First-principles data

When the reaction Mo((CH3)3CN)2(N(CH3)2)2(g) + 12 H2O(g) → Mo(s) + 12 CO(g) + 27 H2(g) + 2 N2(g) is calculated with ωB97M-V with measured sublimation enthalpies (remark: this method missed its lab check), the ΔH(298 K) of reaction is 17.55 eV.

We ran CCSD(T) with measured sublimation enthalpies on the reaction RuCp2(g) + 10 NH3(g) → Ru(s) + 10 HCN(g) + 15 H2(g) and found that its ΔH(298 K) of reaction is 16.07 eV.